* C6H16Cu2N2O12 in P-1: r²SCAN+rVV10 stiffness coefficient c44 13.1 GPa, stiffness coefficient c55 24.7 GPa, stiffness coefficient c66 11.2 GPa, stiffness coefficient c14 2.6 GPa, stiffness coefficient c15 -12.5 GPa, stiffness coefficient c16 0.5 GPa
* Rb4LiF6 in Cc: r2SCAN convex hull distance ΔE_hull 81 meV atom⁻¹, crystal binding energy relative to isolated atoms 3.51 eV/atom, density 3.25 g/cm3